Task: estimate the a learned potential result for non-crystalline GeSiAsTeSe (atomic ratio Ge:Si:As:Te:Se = 24:13:19:9.7:34.3).
Answer: density 4.289 g/cm³, number density 34.545 atoms/nm³ and mean coordination 2.950

Task: estimate the r²SCAN+rVV10 result for melt-quenched amorphous Hf-doped TeO₂ (21 cation % Hf) (remark: a learned potential made the glass).
Answer: density 6.066 g/cm³, Young's modulus 52.848 GPa, mean coordination of the cations 4.432, mean bond length 1.995 Å and formation energy -1.643 eV/atom